{"formula": "zinc-blende InP", "sg": "F-43m", "case": "interstitial Si", "xc": "r2SCAN+rVV10", "remark": "the guest may have taken a host atom's site", "closest silicon–phosphorus distance, charge state 0 [angstrom]": 2.27}
{"formula": "bare AlN(10-10)", "case": "Mg atom (bonded to 4 C, and to 2 N and Al of the surface) of intact adsorbed MgCp2, coverage 1.08 per nm²", "xc": "PBEsol ΔSCF on r2SCAN+rVV10 geometries", "remark": "not checked against measurements; partly dissociated, with a bond stretched by over 18%", "core-level Mg 2p3/2 binding-energy shift (relative to Mg bonded to 10 C in gaseous MgCp2) [eV]": -0.87}
{"formula": "cation-anion co-doped m-HfO2 (P21/c), La on 6.25% of cation sites, F on 3.12% of anion sites", "case": "stress-free, Hf30La2O62F2 SQS supercell, one configuration", "xc": "r2SCAN+rVV10", "Bader charge of La (average) [e]": 2.16, "Bader charge of Hf (average) [e]": 2.72, "Bader charge of O (average) [e]": -1.36, "Bader charge of F (average) [e]": -0.80}
{"formula": "aqueous Si–O scission in a SiF3-OSiH3 cluster used to model SiO2 (H2O as the attacking species, F⁻ as the assisting anion)", "case": "associative attack at 1 molar etchant, with 3 more water molecules included explicitly", "xc": "PBE0-D3(BJ)/SMD//B3LYP-D4", "remark": "this method missed its lab check; in ωB97M-V/SMD it lies below a neighboring minimum, so is no barrier from that side", "Gibbs free energy of TS3 (2 H transfers) relative to the separated reactants at 25 °C [kJ mol⁻¹]": 3.4, "free energy ΔG of the fifth activated complex (3 hydrogen transfers) relative to the separate reactants at 25 °C [kJ mol⁻¹]": 18.0}
{"formula": "WC", "sg": "P-6m2", "case": "free-standing 0.71 nm thick (0001) film, 5 atomic layers, both faces W-terminated, 300 K, current along [1-100]", "xc": "PBEsol on rescaled r2SCAN geometries", "remark": "not checked against measurements", "ballistic Landauer conductance per unit width at μ − E_F = -0.2 eV [G₀/nm]": 6.00, "ballistic Landauer conductance per unit width at μ − E_F = -0.1 eV [G₀/nm]": 5.93, "ballistic Landauer conductance per unit width at μ − E_F = +0.1 eV [G₀/nm]": 5.69, "ballistic Landauer conductance per unit width at μ − E_F = +0.2 eV [G₀/nm]": 5.54}
{"formula": "reaction Al(dmap)Cl2* → AlCl2* + dmap* on Al/Ni-terminated NiAl(110)", "case": "dmap: 1-dimethylamino-2-propoxide", "xc": "harmonic transition-state theory on RPBE//rev-vdW-DF2", "remark": "DFT didn't follow the whole path", "log10 of the reverse rate coefficient in s⁻¹ per surface site at 300 °C, for unit coverages of the reacting species": 9.8, "common logarithm of the reaction probability per molecule striking the surface from the gas at 300 °C": -13.9}
{"formula": "RuO4 on hydroxylated monoclinic HfO2(-111) with 2.3 terminal and 2.3 bridging OH per nm²", "case": "non-dissociative adsorption, θ = 0.76 nm⁻²", "xc": "ωB97M-V//r2SCAN+rVV10", "remark": "not checked against measurements", "ΔE_ads (negative means binding) [eV]": -1.13}
{"formula": "[Fe(C3H4N2)(H2O)5]³⁺ in aqueous solution", "case": "octahedral, sextet, ligand bound by 1 ring N, protonated at ring N; ligand, in any protonation state: pyrazole", "xc": "B3LYP-D4/C-PCM with no outer waters", "O–H bond length for the most positively charged H [angstrom]": 0.974, "zero-point vibrational energy (ZPVE) [kJ mol⁻¹]": 517.6, "ligancy of Fe": 6}
{"formula": "gas-phase dissociative electron attachment e⁻ + Ga(NEtMe)2 → Ga(NEtMe) + NEtMe⁻", "xc": "ωB97M-V//ωB97X-D3(BJ)", "remark": "not checked against measurements", "reaction threshold energy from thermochemistry at 0 K [eV]": 0.37}
{"formula": "the reaction Mo(N(CH3)2)3(NH)* + H* → Mo(N(CH3)2)2(NH)* + HN(CH3)2* on Mo/N-terminated β-Mo2N(001)", "xc": "harmonic transition-state theory on r2SCAN+rVV10//rev-vdW-DF2", "remark": "the same calculation in rev-vdW-DF2 missed its lab check on barriers; the saddle is only one stage's, and another may be higher; DFT didn't follow the whole path", "log10 k_fwd (s⁻¹ per site, unit coverages) at 200 °C": -3.0, "log10 k_fwd (s⁻¹ per site, unit coverages) at 300 °C": -0.4, "log10 k_fwd (s⁻¹ per site, unit coverages) at 400 °C": 1.5, "log10 of the reverse rate coefficient in s⁻¹ per surface site at 300 °C, for unit coverages of the reacting species": 2.1}
{"formula": "Mo(110) with 0.9 I per nm² on its terrace", "case": "etch step *MoI + *I → MoI2(g) (the Mo is an adatom, and takes I from the terrace), 1.12 nm² cell", "xc": "RPBE//r2SCAN+rVV10", "remark": "not checked against measurements; the open-shell product is less sure", "overall reaction energy to the desorbed products [eV]": 5.21, "desorption energy (E_des) of the gas-phase product [eV]": 5.11}
{"formula": "CCC(CH3)CO(ads) → CCC(CH2)CO(ads) + H(ads) on the Ru(10-15) surface", "xc": "RPBE//rev-vdW-DF2", "remark": "not checked against measurements", "reaction energy at infinite separation of the adsorbed species [eV]": 0.23}
{"formula": "bare Pnma-NiSi(010) (shortest cell edge along b)", "case": "Ta atom (bonded to 5 Cl, and to 2 Ni and Si of the surface) of intact adsorbed TaCl5, adsorbate coverage of 0.89 per nm²", "xc": "RPBE ΔSCF on r2SCAN+rVV10 geometries", "remark": "its lab check passed, but had no case like this; the thin slab distorts; the surface is metastable, as it has a lower form; its calibration, in a metal, may not carry over; at best metastable, as a reacted form is lower; less sure for a transition metal in a compound", "Ta 4f7/2 BE (vs. E_F, one-point calibration to experiment) [eV]": 24.70}
{"formula": "the gas-phase reaction HfF3Cl → HfF2Cl + F", "xc": "a collision-limit estimate on r2SCAN-D4//PBE0-D3(BJ)", "remark": "not checked against measurements", "log10 of the upper-bound first-order rate constant (s⁻¹) in the high-pressure limit at 200 °C": -55.5, "log10 of the upper-bound first-order rate constant (s⁻¹) in the high-pressure limit at 300 °C": -42.8, "log10 of the upper-bound first-order rate constant (s⁻¹) in the high-pressure limit at 400 °C": -33.9}
{"formula": "La,Ce-codoped m-Hf0.5Zr0.5O2 (P21/c), 12.5% La and 6.25% Ce per cation site, compensating V_O on 3.12% of O sites", "case": "stress-free, Hf13Zr13La4Ce2O62 SQS supercell, one configuration", "xc": "LDA", "remark": "not checked against measurements; the polar phase is strongly distorted", "total energy relative to the ferroelectric orthorhombic phase (Pca21) [meV per formula unit]": 42.9}
{"formula": "C", "sg": "P6_3/mmc, no. 194", "case": "cleavage along the (0001) plane, graphite-like structure", "xc": "r2SCAN+rVV10", "remark": "this method missed its lab check; leaves out plastic flow and lattice trapping", "critical mode-I stress intensity factor from the Griffith criterion [MPa m^0.5]": 0.107}
{"formula": "CHCHC(ads) → CCHC(ads) + H(ads) on Rh(111) at a CH3C precoverage of 4.0 nm⁻²", "case": "surface cell area 1.01 nm²", "xc": "rev-vdW-DF2", "breaking C-H bond distance at the TS [angstrom]": 1.65, "ν_imag of the transition state (magnitude, slab frozen) [1/cm]": 814, "net Bader charge of the adsorbate at the transition state [e]": -0.63, "zero-point energy correction to the forward activation energy [eV]": -0.15}
{"formula": "baddeleyite (ZrO2)", "case": "Pt at the Zr position", "xc": "G0W0 from r2SCAN + r2SCAN relaxation energies", "remark": "spin-orbit coupling matters here, and is left out; less sure for a partly filled d or f shell; the host's gap may be too narrow; a doubtful quasiparticle; not converged with the cell's size; not checked against measurements", "transition level ε(0/2−) measured from the VBM [eV]": 2.93}
{"formula": "ordered Hf0.5Zr0.5O2", "sg": "P2_1, no. 4", "case": "Cu interstitial defect, chemically ordered alloy", "xc": "r2SCAN with HSE06 band edges", "remark": "a lower state may be missing; the carriers may be the host's own", "zero-phonon transition energy for electron capture by the q = +2 defect [eV]": 3.64, "structural relaxation energy after a defect of charge +2 captures an electron [eV]": 1.00, "average phonon energy for electron capture in charge state +2 [meV]": 64, "Huang–Rhys factor S (lower bound, electron capture, q = +2)": 15.7, "classical barrier for nonradiative electron capture in the +2 charge state [eV]": 1.74, "free-to-bound emission linewidth at 300 K (electron capture in charge state +2) [eV]": 0.65}
{"formula": "ordered Ge0.25Si0.75", "sg": "P-4m2, no. 115", "case": "Cu at the Ge position, chemically ordered alloy", "xc": "DD-RSH-CAM", "remark": "this charge state isn't settled", "closest copper–silicon distance, charge state +1 [angstrom]": 2.35, "Cu displacement from the ideal lattice site, charge state +1 [angstrom]": 0.05}
{"formula": "low-density amorphous InGaZnO4 (5.53 g/cm³)", "case": "Zn atom (bonded to 4 O at 1.93 to 2.02 Å), undefected host, quenched structure no. 6", "xc": "LAK on r2SCAN geometries", "remark": "such values missed their lab check; a learned potential made the glass", "zinc-67 quadrupolar coupling C_Q [MHz]": -26.5}
{"formula": "amorphous Ga-Zn oxide (Ga:Zn = 1:2)", "case": "O atom (bonded to 2 Ga and 2 Zn; 2.68 Å from the defect) at interstitial H (charge -1; as H on metal; nearest metals Zn at 1.6 Å, Zn at 1.8 Å, Ga at 2.8 Å, Ga at 2.9 Å and Ga at 3.1 Å)", "xc": "LAK on r2SCAN geometries", "remark": "such values missed their lab check; a learned potential made the glass; usually not the lowest form at this charge", "C_Q(¹⁷O) [MHz]": 2.47}
{"formula": "polar o-HfO2 with 6.25% of the cations replaced by Gd and 1.56% of the O sites left vacant as compensation", "case": "(111)-oriented film, ε = 0% (biaxial), one Hf30Gd2O63 special quasirandom structure, monodomain, x1 along the long cell axis, x3 along P referenced to fluorite", "xc": "r²SCAN", "remark": "not checked against measurements", "elastic stiffness C11 [GPa]": 362, "elastic stiffness C22 [GPa]": 392, "elastic stiffness C33 [GPa]": 390, "elastic stiffness C23 [GPa]": 128, "elastic stiffness C13 [GPa]": 108, "elastic stiffness C12 [GPa]": 141}
{"formula": "bcc W(100) surface with randomly deposited F at a coverage of 8.1 atoms/nm² after annealing", "case": "mean over 2 configurations, 161 Å² surface unit cell", "xc": "PBEsol + Boltzmann transport", "remark": "the same calculation in r2SCAN missed its lab check; the bare face reconstructs in this cell", "surface diffuseness 1 − p (0 = fully specular)": 0.708, "thickness-normalized surface resistivity contribution, Δρ·t per surface, thick film [μΩ cm nm]": 12.25}